DFT results

| Crystal | System | Functional | Remark | Result |
|---|---|---|---|---|
| a free-standing (100) film of 6 cation layers cut from polar orthorhombic (Pca21) HfO2 | polar axis c, 1×2 cell, bare, doped with 2 In for Hf and 1 O vacancy per 51 Å² cell, dopants in the second cation layer | one-shot HSE06 on r2SCAN+rVV10 orbitals and geometries | not checked against measurements; the k-mesh can miss a band edge | ionization energy (IE) on the side nearer the dopant atoms 8.08 eV; ionisation energy of the far face 8.44 eV; surface electron affinity on the side of the slab closer to the dopants 3.65 eV; far-side electron affinity 4.02 eV; calculated E_gap (counting any surface states) 4.4 eV |
| free-standing (001) slab of monoclinic (P21/c) HfO2 with 6 cation layers | 2×1 in-plane supercell, bare slab, 1 Al replacing Hf plus 1 F replacing O in a 53 Å² cell, dopants in the film's middle layers | r2SCAN+rVV10 | not checked against measurements; the k-mesh can miss a band edge | two-surface average ionization energy (IE) 7.41 eV; depth of the conduction band minimum below the vacuum level, averaged over both faces 3.23 eV; calculated E_gap (counting any surface states) 4.2 eV |
| isolated slab with 6 metal-atom layers built from bulk P42/nmc Hf0.5Zr0.5O2 in the (101) orientation | hkl referred to a 3.6×3.6×5.2 Å cell, Hf/Zr alternating planes, clean surfaces, 2 Nd substituting Hf and 1 O vacancy per 45 Å², dopants in cation layer 2 | r2SCAN+rVV10 | not checked against measurements; the doped film is only metastable; the k-mesh can miss a band edge; 4f levels left out | ionization energy (IE) on the side nearer the dopant atoms 5.85 eV; ionisation energy of the far face 7.15 eV; surface electron affinity on the side of the slab closer to the dopants 2.07 eV; far-side electron affinity 3.38 eV; calculated E_gap (counting any surface states) 3.8 eV |
| free-standing (100) slab of polar orthorhombic (Pca21) ZrO2 with 6 cation layers | polar axis c, bare 1×2 supercell (51 Å²), 2 In_Zr and 1 V_O in the middle layers | one-shot HSE06 on r2SCAN+rVV10 orbitals and geometries | not checked against measurements; the doped film is only metastable; the k-mesh can miss a band edge | ionization energy of the surface with the higher vacuum level 8.34 eV; ionisation energy on the lower-vacuum-level side 8.10 eV; EA (higher-vacuum-level surface) 3.63 eV; electron affinity relative to the lower of the film's two vacuum levels 3.38 eV; calculated E_gap (counting any surface states) 4.7 eV |
| free-standing (011) slab of polar orthorhombic (Pca21) Hf0.5Zr0.5O2 with 8 cation layers | P ∥ c, alternating Hf/Zr planes, 3 O_ads (peroxo) per face per 37 Å² | one-shot HSE06 on r2SCAN+rVV10 orbitals and geometries | not checked against measurements; the k-mesh can miss a band edge | ionisation energy of the positively polarised face 7.50 eV; VBM depth below the vacuum level of the negative polar face 8.67 eV; P+ surface electron affinity 3.17 eV; P− surface electron affinity 4.34 eV; calculated E_gap (counting any surface states) 4.3 eV |
| free-standing (001) slab of antipolar orthorhombic (Pbca) HfO2 with 6 cation layers | indexed with a = 10.0 Å, b = 5.2 Å, c = 5.0 Å, no adsorbates, Y-doped in the second cation layer, 2 Y on Hf sites and 1 O vacancy per 52 Å² cell | one-shot HSE06 on r2SCAN+rVV10 orbitals and geometries | not checked against measurements; includes a lasting rearrangement of the host; includes a move of the O vacancy to the surface; the k-mesh can miss a band edge | ionization energy (IE) on the side nearer the dopant atoms 7.31 eV; ionisation energy of the far face 7.84 eV; surface electron affinity on the side of the slab closer to the dopants 2.38 eV; far-side electron affinity 2.91 eV; calculated E_gap (counting any surface states) 4.9 eV |
| free-standing (001) slab of antipolar orthorhombic (Pbca) ZrO2 with 6 cation layers | orientation indexed to a 10.1 × 5.3 × 5.1 Å cell, clean slab, 1 substitutional Si at Zr sites in each 53 Å² lateral cell, dopants one cation layer below the surface | r2SCAN+rVV10 | not checked against measurements; the k-mesh can miss a band edge | ionization energy (IE) on the side nearer the dopant atoms 7.72 eV; ionisation energy of the far face 6.74 eV; surface electron affinity on the side of the slab closer to the dopants 4.08 eV; far-side electron affinity 3.10 eV; calculated E_gap (counting any surface states) 3.6 eV |
| free-standing (111) slab of monoclinic (P21/c) Hf0.5Zr0.5O2 with 6 cation layers | Hf and Zr in alternate planes, bare, doped with 1 Ti for Hf per 49 Å² cell, dopants in the middle layers | r2SCAN+rVV10 | not checked against measurements; the k-mesh can miss a band edge | ionization energy of the surface with the higher vacuum level 7.18 eV; ionisation energy on the lower-vacuum-level side 6.95 eV; EA (higher-vacuum-level surface) 3.97 eV; electron affinity relative to the lower of the film's two vacuum levels 3.74 eV; calculated E_gap (counting any surface states) 3.2 eV |